{"compound": "Si/Cu(100) (single adatom)", "method": "transition-state theory on PBEsol with r2SCAN+rVV10's prefactor", "remark": "the same calculation in r2SCAN+rVV10 missed its lab check on barriers; the prefactor is assumed, and may be tenfold off", "rate per path of exchange with a surface atom (25 °C) [s⁻¹]": 240, "rate per path of exchange with a surface atom (100 °C) [s⁻¹]": 30000, "rate per path of exchange with a surface atom (250 °C) [s⁻¹]": 7.7e+06, "rate per path of exchange with a surface atom (400 °C) [s⁻¹]": 1.6e+08}
{"compound": "isolated Ru adatom on Co(0001) whose top layer contains Pb at a fraction of 1/4", "method": "transition-state theory on r2SCAN+rVV10 with RPBE's prefactor", "remark": "not checked against measurements; the adatom is metastable, as it's lower once it enters or rearranges the surface; the added element's arrangement is assumed; the prefactor is assumed, and may be tenfold off", "rate per path of exchange with a surface atom (25 °C) [s⁻¹]": 8.3e-08, "rate per path of exchange with a surface atom (100 °C) [s⁻¹]": 0.00067, "rate per path of exchange with a surface atom (250 °C) [s⁻¹]": 19, "rate per path of exchange with a surface atom (400 °C) [s⁻¹]": 5700}
{"compound": "isolated Mo adatom on Ta(110) whose top layer contains Ni at a fraction of 1/4", "method": "transition-state theory on RPBE with PBEsol's prefactor", "remark": "not checked against measurements; the added element's arrangement is assumed; the prefactor is assumed, and may be tenfold off", "rate per path of exchange with a surface atom (25 °C) [s⁻¹]": 1e+07, "rate per path of exchange with a surface atom (100 °C) [s⁻¹]": 1.4e+08, "rate per path of exchange with a surface atom (250 °C) [s⁻¹]": 2.7e+09, "rate per path of exchange with a surface atom (400 °C) [s⁻¹]": 1.4e+10}
{"compound": "Ta/Al(111) (single adatom)", "method": "transition-state theory on PBEsol", "remark": "the same calculation in r2SCAN+rVV10 missed its lab check on barriers; the search for paths was incomplete; a saddle lies slightly off the traced path; the prefactor is assumed, and may be tenfold off", "rate per path of exchange with a surface atom (25 °C) [s⁻¹]": 8.7e+08, "rate per path of exchange with a surface atom (100 °C) [s⁻¹]": 6.5e+09, "rate per path of exchange with a surface atom (250 °C) [s⁻¹]": 6.9e+10, "rate per path of exchange with a surface atom (400 °C) [s⁻¹]": 2.8e+11}
{"compound": "single molybdenum adatom on molybdenum (110) with palladium on a quarter of the top-layer lattice sites", "method": "transition-state theory on PBEsol with r2SCAN+rVV10's prefactor", "remark": "not checked against measurements; the added element's arrangement is assumed; the prefactor is assumed, and may be tenfold off", "rate per path of exchange with a surface atom (25 °C) [s⁻¹]": 3.6e-05, "rate per path of exchange with a surface atom (100 °C) [s⁻¹]": 0.092, "rate per path of exchange with a surface atom (250 °C) [s⁻¹]": 720, "rate per path of exchange with a surface atom (400 °C) [s⁻¹]": 100000}
{"compound": "single iridium adatom on iridium (111) with palladium on a quarter of the top-layer lattice sites", "method": "transition-state theory on RPBE with r2SCAN+rVV10's prefactor", "remark": "not checked against measurements; the added element's arrangement is assumed; the prefactor is assumed, and may be tenfold off", "rate per path of exchange with a surface atom (25 °C) [s⁻¹]": 3.6e-10, "rate per path of exchange with a surface atom (100 °C) [s⁻¹]": 9.3e-06, "rate per path of exchange with a surface atom (250 °C) [s⁻¹]": 0.99, "rate per path of exchange with a surface atom (400 °C) [s⁻¹]": 600}
{"compound": "a single Ru adatom on W(110) with Ge in a quarter of its top layer", "method": "transition-state theory on r2SCAN+rVV10", "remark": "not checked against measurements; the added element's arrangement is assumed; the prefactor is assumed, and may be tenfold off", "rate per path of exchange with a surface atom (25 °C) [s⁻¹]": 4.8e+08, "rate per path of exchange with a surface atom (100 °C) [s⁻¹]": 2.6e+09, "rate per path of exchange with a surface atom (250 °C) [s⁻¹]": 1.7e+10, "rate per path of exchange with a surface atom (400 °C) [s⁻¹]": 4.9e+10}
{"compound": "Rh/Rh(110), single adatom", "method": "transition-state theory on r2SCAN+rVV10 with PBEsol's prefactor", "remark": "this method missed its lab check on barriers; functionals disagree on its spin; the slab's magnetism may be an artefact; the prefactor is assumed, and may be tenfold off", "rate per path of exchange with a surface atom (25 °C) [s⁻¹]": 0.048, "rate per path of exchange with a surface atom (100 °C) [s⁻¹]": 25, "rate per path of exchange with a surface atom (250 °C) [s⁻¹]": 30000, "rate per path of exchange with a surface atom (400 °C) [s⁻¹]": 1.5e+06}